First-principles data

Within r²SCAN+rVV10, the band of the rock of CH2 bonded to C and Si (mixed with the rock of CH3 bonded to C; one mode per cell) at the reacting site after the step O-H* + Si(nPr)Cl3 → O-Si(nPr)Cl2* + HCl on a-SiO2 terminated by OH at an areal density of 4.1 nm⁻² (A_cell = 1.5 nm²) (remark: not checked against measurements; one small patch, and a learned potential made the glass; the product may have lower forms) is found to have an infrared intensity (per cell, field normal to the surface) of 0.1 km/mol. Within r²SCAN+rVV10, the band of the rock of SiH3 bonded to Ge (4 modes per cell) at the reacting site after the step Si2H6(g) → SiH3* + SiH3* (at the two atoms of one dimer (bare Ge and bare Ge)) on otherwise H-covered Si(001)-2×1 (2.4 nm² cell) (remark: not checked against measurements; this method's intensities are noisy on Si and Ge, and weak ones by twofold or more; the product may have lower forms) is found to have an infrared intensity (per cell, field normal to the surface) of 0.6 km/mol. Within DFT-PBEsol, the band of the bend of NH bonded to Mo and N (the lower in wavenumber of 2 such; one mode per cell) at the reacting site after the step N-MoF5* + N2H4 → N-MoF4(NHNH2)* + HF (earlier: MoF6 binds at N-H and loses F as HF; one surface proton had also moved) on β-Si3N4(0001) with 6.0 NH2 and 6.0 NH per nm² (1.5 nm² cell) (remark: not checked against measurements; the product may have lower forms; less sure, as it couples to atoms that were held; rough, from few k-points) is found to have an infrared intensity (per cell, summed over both in-plane directions) of 14 km/mol.